Calculated properties

Q: What does transition-state theory on HSE06-D3(BJ)//r2SCAN+rVV10 give for the etch step (*O)2SiF2 + ClF3(g) → (*O)SiF3 + *OClF2 (ClF3 breaking the Si-O back bond; once the site has reacted with 1 HF) on a-SiO2 surface at a coverage of 4.1 F nm⁻² (attack on the 1.60 Å bond of the Si with pre-reaction bonds to F (1.56, 1.57 Å) and O (1.60, 1.60 Å), in a cell of 1.45 nm²) (remark: r2SCAN+rVV10 missed its lab check on barriers; a lower path may exist; one patch of a glass that a learned potential made; one site of one small amorphous model; the surface is metastable, as it has a lower form)?
A: The log₁₀ of the barrier-crossing rate (s⁻¹ per free site) from the gas phase at 25 °C and 1 Torr is -9.3, the log₁₀ of the barrier-crossing rate (s⁻¹ per free site) from the gas phase at 250 °C and 1 Torr is -5.2, the log₁₀ of the barrier-crossing rate (s⁻¹ per free site) from the gas phase at 600 °C and 1 Torr is -2.8, the common logarithm of the rate coefficient in s⁻¹ for crossing the barrier from the adsorbed state at 25 °C is -1.7, the common logarithm of the rate coefficient in s⁻¹ for crossing the barrier from the adsorbed state at 250 °C is 3.9 and the common logarithm of the rate coefficient in s⁻¹ for crossing the barrier from the adsorbed state at 600 °C is 6.8.

Task: estimate the PBEsol + Landauer transport result for S at the Σ3 (112)[1-10] symmetric tilt grain boundary (coherent twin) in bcc W (dopant on W site, 1.36 dopant atoms/nm²) (remark: the same calculation in r2SCAN missed its lab check on pure metals' clean boundaries; the functionals differ widely on the added resistance; may not be converged).
Answer: additional specific resistance due to the solute 0.136 fΩ m², AR 1.10 fΩ m², ⟨R⟩, average electron reflection probability 50.3 % and ballistic Landauer conductance per unit area 0.4578 ×10¹⁵ S/m²